DFT results

L21 Ni2TiSn(110) slab by PET-MAD, on structures that it relaxed and DFT didn't (remark: on (110), with the saddle 0.48 eV below the gas) => dissociative adsorption barrier of gas-phase H2O (MLIP, on MLIP-relaxed structures) 0.00 eV
CdAlSbS(11-20) slab (R3m) by PET-MAD, on structures that it relaxed and DFT didn't (remark: on (11−20), with the saddle 0.44 eV below the gas) => dissociative adsorption barrier of gas-phase H2O (MLIP, on MLIP-relaxed structures) 0.00 eV
PdSbTe (P213), (100) surface by PET-MAD, on structures that it relaxed and DFT didn't (remark: on (100), O next to Sb, H to Pd) => dissociative adsorption barrier of gas-phase H2O (MLIP, on MLIP-relaxed structures) 1.16 eV, MLIP activation barrier Ea for dissociation of adsorbed H2O at MLIP-optimized geometries 1.36 eV, MLIP transition-state energy for H2O dissociation on MLIP-relaxed structures 1.16 eV, machine-learned force field (MLFF) energy of side-by-side H2O dissociation products at MLFF-optimized geometries 0.51 eV
MgIrO4(010) slab (Cmmm) by PET-MAD, on structures that it relaxed and DFT didn't (remark: on (010), nearest to O) => dissociative adsorption barrier of gas-phase H2O (MLIP, on MLIP-relaxed structures) 0.74 eV, MLIP activation barrier Ea for dissociation of adsorbed H2O at MLIP-optimized geometries 1.46 eV, MLIP transition-state energy for H2O dissociation on MLIP-relaxed structures 0.74 eV
AgAuTe4(010) slab (P2/c) by PET-MAD, on structures that it relaxed and DFT didn't (remark: on (010), next to Te) => dissociative adsorption barrier of gas-phase H2O (MLIP, on MLIP-relaxed structures) 1.43 eV, MLIP activation barrier Ea for dissociation of adsorbed H2O at MLIP-optimized geometries 1.72 eV, MLIP transition-state energy for H2O dissociation on MLIP-relaxed structures 1.43 eV, machine-learned force field (MLFF) energy of side-by-side H2O dissociation products at MLFF-optimized geometries 1.41 eV
HfCo3Si2 (Pmmn), (001) surface by PET-MAD, on structures that it relaxed and DFT didn't (remark: on (001), with the saddle 0.83 eV below the gas) => dissociative adsorption barrier of gas-phase H2O (MLIP, on MLIP-relaxed structures) 0.00 eV